Formula & Space group & System & Theory & Remark & Result \\
\hline
α-Al₂O₃ & R3̄c, rhombohedral & Ga-for-Al substitution adjacent to a missing Al atom (GaAl–VAl), charge -1, spin 1, about C1 symmetry, nucleus: O with 4 Al at 1.86 to 2.04 Å, 9.21 Å from the atom with the most spin & HSE06 hybrid DFT & - & principal component of A(¹⁷O) with the smallest absolute value 0.85 MHz; principal component of A(¹⁷O) with the second-largest magnitude 0.94 MHz; ¹⁷O HFC principal value Aii (greatest in magnitude) -28.6 MHz; core spin-polarisation contribution to A_iso(¹⁷O) 8.14 MHz \\
CH₃C(O)CHC(CH₂)O* → CH₃CCHC(CH₂)O* + O* step on the (101) face of Al/Cu-terminated θ-CuAl₂ & - & - & optB88-vdW//rev-vdW-DF2 & the same calculation in rev-vdW-DF2 missed its lab check & forward activation barrier from the adsorbed reactant 0.51 eV \\
Co-for-Ni substitution at the Σ11 (113)[11̄0] symmetric tilt grain boundary in cubic fluorite-type NiSi₂ & - & solute swapped for a Ni atom 1.9 Å from the plane of the boundary, one per 0.72 nm² of boundary area & r2SCAN meta-GGA & not checked against measurements & bulk-to-segregation-site energy difference for the solute, substitutional in bulk NiSi₂ as reference (negative = exothermic segregation) 0.58 eV \\
amorphous In-Ga-Zn oxide (In:Ga:Zn = 4:1:1) & - & In atom (with a share of the trapped electrons; neighbours O at 2.09, 2.18, 2.19 and 2.43 Å; nearest metal Zn at 2.64 Å; 1.78 Å from the defect) at an O vacancy with one H 3.6 Å away (charge -1; as H on metal; the missing O was bonded to 2 In, 1 Ga and 1 Zn; the metals nearest to the vacant site are Zn at 1.8 Å, In at 1.8 Å, Zn at 2.5 Å, In at 2.7 Å and In at 3.5 Å) & LAK ΔSCF on r2SCAN geometries & not checked against measurements; a learned potential made the glass; it may ionize in a larger cell; metals trap two of the electrons, and in HSE06 such forms are almost never as stable as charge +1; without the cell's charged background, about 0.2 eV higher per unit of positive charge & In 3d core-level binding energy shift relative to the In average in the defect-free film -0.53 eV \\
isolated Ti adatom on strained Mo(110) (in-plane εxx = εyy = −3%) & - & - & RPBE & the same calculation in r2SCAN+rVV10 missed its lab check on metal adatoms & E_ads (vs. isolated atom, negative = bound) -4.675 eV \\
am-Ga₂O₃ & - & Ga atom (bonded to 4 O; 2.43 Å from the defect) at interstitial H (charge +1; as a hydroxyl; nearest metals Ga at 2.4 Å, Ga at 2.5 Å, Ga at 3.0 Å, Ga at 3.1 Å and Ga at 3.2 Å) & HSE06 on r2SCAN geometries & such values missed their lab check; a learned potential made the glass; the sign means little, as η is near 1 & C_Q(⁷¹Ga) -17.7 MHz \\
substitutional Ga on the As site near the interface of Al₂O₃ on cation-terminated In₀.₅Ga₀.₅As(001) & - & site bound to 2 Ga and 2 In in In₀.₅Ga₀.₅As, 7.9 Å from interface 2, where its lower cation-terminated (001) face meets Al₂O₃ & HSE06 hybrid DFT & one site in one model; one charge is only metastable; this method missed its lab check & +1/0 trap level above the In₀.₅Ga₀.₅As valence band edge -0.06 eV; EC − Et (+1/0, In₀.₅Ga₀.₅As) 0.58 eV; ε(+1/0) − E_VBM, a-Al₂O₃ 1.83 eV; EC − Et (+1/0, a-Al₂O₃) 3.61 eV; -1/-2 trap level above the In₀.₅Ga₀.₅As valence band edge 0.76 eV; EC − Et (-1/-2, In₀.₅Ga₀.₅As) -0.24 eV \\
amorphous InGaZnO4 with 6.9 OH per nm² & - & band of the O-H stretch of hydrogen-bonded OH bonded to Ga (one mode per cell) at the reacting site after the step O-H* + O-AlMe2* → (O)2AlMe* + CH4 (earlier: AlMe3 monomer binds at O-H and loses Me as CH4), 1.2 nm² cell & r2SCAN+rVV10 & such values missed their lab check in r2SCAN+rVV10; one small patch, and a learned potential made the glass; noisy force constants; the product may have lower forms & band position (harmonic approximation) 3669 1/cm; harmonic frequency of the deuterated isotopologue (D replacing H) 2672 1/cm \\
Si(110) surface with each topmost Si atom bonded to one H atom & - & etch step (*Si)(*SiH)2Si(NH2) + HCl(g) → (*Si)(*SiH)SiCl(NH2) + *SiH2 (HCl breaking the Si-Si chain bond), 1.25 nm² surface cell & r2SCAN+rVV10 & its k-points omit Γ, so the gap may be too wide & vacuum-aligned HOMO level of the starting slab -5.25 eV; vacuum-referenced lowest unoccupied eigenvalue of the slab prior to the step -3.18 eV \\
hydroxylated (1̄11) surface of monoclinic ZrO₂, bearing 4.5 bridging OH groups per square nanometre & - & reaction O-H* + O-ZrBr3* → (O)2ZrBr2* + HBr (later ligand exchange; following O-H* + ZrBr4 → O-ZrBr3* + HBr; the grafted Zr is bonded to two O and one OH of the surface), 1.33 nm² surface cell & ωB97M-V//r2SCAN+rVV10 & not checked against measurements; may be largely strain & ΔE_des of the gaseous product 0.60 eV \\
gaseous Hf(NMe2)3(SMe) & - & name: tris(dimethylamido)(methanethiolato)hafnium & G0W0@ωB97X-D3(BJ)//ωB97X-D3(BJ) & not checked against measurements & negative of the energy of occupied level 13 relative to vacuum, counted from the highest, degenerate levels grouped 19.3 eV; negative of the energy of occupied level 14 relative to vacuum, counted from the highest, degenerate levels grouped 19.7 eV; negative of the energy of occupied level 15 relative to vacuum, counted from the highest, degenerate levels grouped 19.7 eV; negative of the energy of occupied level 16 relative to vacuum, counted from the highest, degenerate levels grouped 22.8 eV; negative of the energy of occupied level 17 relative to vacuum, counted from the highest, degenerate levels grouped 23.3 eV; negative of the energy of occupied level 18 relative to vacuum, counted from the highest, degenerate levels grouped 27.0 eV \\
solid Zr(C9H15N2Si)4 (C9H15N2Si has SMILES Cc1cc[n-]c(=N[Si](C)(C)C)c1) & - & molecular crystal, space group P-1, 4 formula units per primitive cell & rev-vdW-DF2 & this method missed its lab check on differences between like compounds; this functional's sublimation energies depend on the pseudopotentials & static-lattice sublimation energy 182.4 kJ mol⁻¹; ΔH_subl at 298 K (est., static energy less 2RT) 177.4 kJ mol⁻¹; ΔE (crystal → unrelaxed gas-phase molecules) 200.2 kJ mol⁻¹; molecular relaxation energy (gas-phase minimum minus isolated molecule at its crystal geometry) -17.9 kJ mol⁻¹ \\